When Ag1 K5 O2 Se1 (P4/mmm) (+2% [001] uniaxial strain) is calculated with DFT (PBEsol), the mean electron mass is 0.53 m_e.
We ran DFT (r2SCAN) on Ba1 Ca1 S4 Sr2 (Cmmm) ((001) biaxial strain, ε = -3%) (remark: doubtful) and found that its mean electron mass is 0.42 m_e.
When PbAl2HfO6 (Amm2) is calculated with DFT (r2SCAN), the mean electron mass is 0.84 m_e.
We ran DFT (r2SCAN) on Ca1 Pb1 Te2 (P4/mmm) and found that its mean electron mass is 0.15 m_e.
When Cs2K4I5Br (Amm2) (+1.8% shear strain between [001] and [010]) is calculated with DFT (PBEsol), the mean electron mass is 0.35 m_e.
When C₈H₂₆Al₂N₄ (P1̄) is calculated with DFT (LDA), the mean electron mass is 1.11 m_e.
When C₁₀H₄Br₂N₄S₄ (P2₁/c) (P = 1 GPa) is calculated with r2SCAN+D3(BJ), the mean electron mass is 1.61 m_e.
When Br4 I1 K5 (C2/m) (with the lattice vectors of Tl₅Br₄I) is calculated with DFT (r2SCAN), the mean electron mass is 0.38 m_e.
We ran DFT (PBEsol) on Cu1 La3 O6 (P2/m) (remark: doubtful) and found that its mean electron mass is 2.57 m_e.
We ran DFT (PBEsol) on Li4 O6 Rb2 U1 (P3̄m1) (remark: doubtful) and found that its mean electron mass is 5.74 m_e.
When Ca2 O6 Ru1 Y1 (C2/m) is calculated with DFT (r2SCAN) (remark: not the ground state), the mean electron mass is 0.95 m_e.
We ran DFT (LDA) on C₂₀H₁₀Br₈O₄ (P1̄) (remark: doubtful) and found that its mean electron mass is 1.92 m_e.